At the r2SCAN level, an O vacancy with 2 Al in place of 2 Hf beside it near the interface of amorphous HfO2 on amorphous In2O3 (1.0 Å into the amorphous HfO2 from interface 1) (remark: one site in one model; the same calculation in HSE06 missed its lab check) shows a +2/0 trap level above the valence band edge of amorphous In2O3 of 0.40 eV.